First-principles data

Formula  System  Functional  Remark  Result
low-density a-InGaZnO4 (ρ = 5.24 g/cm³)  In atom (neighbours O at 2.05, 2.10, 2.21, 2.24, 2.25 and 2.50 Å; nearest metal Ga at 3.08 Å; 5.94 Å from the defect) at an O vacancy with one H 2.5 Å away (charge 0; as H on metal; the missing O was bonded to 1 In, 1 Ga and 1 Zn; the metals nearest to the vacant site are In at 2.0 Å, Zn at 2.2 Å, In at 2.6 Å, Ga at 3.1 Å and Zn at 3.1 Å)  LAK on r2SCAN geometries  not checked against measurements; a learned potential made the glass; the isotropic part lacks core polarization; this form is never the stable one in HSE06  A_iso(¹¹⁵In) 28.0 MHz; smallest-magnitude eigenvalue of the In-115 hyperfine matrix 27.3 MHz; second-strongest principal hyperfine coupling to the indium-115 nucleus 27.4 MHz; principal hyperfine parameter Aii of ¹¹⁵In (largest in magnitude) 29.2 MHz
amorphous In-Ga-Zn oxide (In:Ga:Zn = 5:1:3)  metal with the most spin at an O vacancy holding one H (charge 0; with one electron trapped on metals)  LAK on r2SCAN geometries  not checked against measurements; a learned potential made the glass; the isotropic part lacks core polarization; such forms are almost never the stable ones; some sites may ionize in a larger cell; some sites aren't minima in HSE06; some sites ionize in HSE06  A_iso for ¹¹⁵In (mean, 4 In sites) 3321 MHz; ¹¹⁵In isotropic hyperfine constant A_iso (lowest of the 4 sites at which that atom is In) 1508 MHz; maximum ¹¹⁵In a_iso across the 4 sites where that metal is indium 5605 MHz; variation (1σ) of the isotropic hyperfine coupling constant of the ¹¹⁵In nucleus over 4 sites where that metal is In 1707 MHz
amorphous In-Ga-Zn oxide (In:Ga:Zn = 2:1:1)  In atom (neighbours O at 2.13, 2.13, 2.21, 2.22, 2.28 and 2.30 Å; nearest metal Zn at 2.87 Å; 4.97 Å from the defect) at an O vacancy with one H 2.0 Å away (charge 0; as H on metal; the missing O was bonded to 1 In, 1 Ga and 1 Zn; the metals nearest to the vacant site are Ga at 1.7 Å, In at 2.3 Å, Zn at 2.6 Å, Zn at 2.9 Å and Ga at 3.4 Å)  r2SCAN  not checked against measurements; a learned potential made the glass; this method's Ga and In couplings were 30 to 70% too small in two measured radicals; the isotropic part lacks core polarization; this form is never the stable one in HSE06  A_iso(¹¹⁵In) 92.1 MHz; smallest-magnitude eigenvalue of the In-115 hyperfine matrix 89.2 MHz; second-strongest principal hyperfine coupling to the indium-115 nucleus 89.6 MHz; principal hyperfine parameter Aii of ¹¹⁵In (largest in magnitude) 97.4 MHz